{"formula": "samarium manganese rhodium oxide Sm2MnRhO6", "sg": "P21/c", "xc": "r2SCAN+U", "formation energy [eV/atom]": -2.7}
{"formula": "ruthenium oxide Ru2O5", "sg": "P42/mnm", "xc": "r2SCAN", "formation energy [eV/atom]": -0.9}
{"formula": "zinc tantalum oxide Zn2Ta2O7", "sg": "C2/m", "xc": "r2SCAN+rVV10", "formation energy [eV/atom]": -2.5}
{"formula": "InSi4S", "sg": "R-3m", "xc": "optB86b-vdW", "formation energy [eV/atom]": -0.2}
{"formula": "NbGe", "sg": "P213", "xc": "r2SCAN", "formation energy [eV/atom]": -0.4}
{"formula": "cesium scandium hafnium nitride CsScHf3N5", "sg": "C2/m", "xc": "r2SCAN+rVV10", "formation energy [eV/atom]": -1.8}
{"formula": "barium tungsten nitride BaW3N6", "sg": "P63/mcm", "xc": "r2SCAN+rVV10", "formation energy [eV/atom]": -0.5}
{"formula": "Mo5SiB2 (T2)", "xc": "r2SCAN", "formation energy [eV/atom]": -0.4}
{"formula": "hafnium tantalum gallium carbide Hf3TaGaC3", "sg": "R3m", "xc": "r2SCAN", "formation energy [eV/atom]": -0.9}
{"formula": "FeAl(AsO4)2", "sg": "C2", "xc": "r2SCAN+U", "formation energy [eV/atom]": -1.9}
{"formula": "intermetallic Ta4Ir5Ga", "sg": "P2/m", "xc": "r2SCAN", "formation energy [eV/atom]": -0.6}
{"formula": "CsPt3CdIn4", "sg": "P-4m2", "xc": "r2SCAN+rVV10", "formation energy [eV/atom]": -0.5}
{"formula": "Ta2Co2GaSb", "sg": "Pmc21", "xc": "r2SCAN+rVV10", "formation energy [eV/atom]": -0.1}
{"formula": "Mg3Al2Ge3P8", "sg": "P-4", "xc": "r2SCAN", "formation energy [eV/atom]": -0.5}
{"formula": "Na2Cd15Si8O32", "sg": "P-1", "xc": "r2SCAN", "formation energy [eV/atom]": -2.1}
{"formula": "orthorhombic Cd2SnO4", "xc": "r2SCAN", "formation energy [eV/atom]": -1.5}